DFT results

According to r²SCAN+rVV10, the reaction Hf(NMe2)4 → C8H23HfN4* + H* (by C-H scission; Hf(NMe2)4 = tetrakis(dimethylamido)hafnium) at a full inhibitor layer of ethanol (bound by EtOH → C2H5O* + ½ H2; 6.7 per nm²), less one molecule per cell, on clean (110) surface of tungsten (lateral cell area: 1.48 nm²) (remark: the reference layer relaxed to a lower form) has a Bader charge of the reacting W atom at the transition state of 0.17 e, a Bader charge of the reacting C atom at the transition state of 0.48 e and a Bader charge of the reacting H atom at the transition state of -0.35 e.